RbNaCa2I6 in R3; r²SCAN+rVV10; atomic volume 41.8 Å^3/atom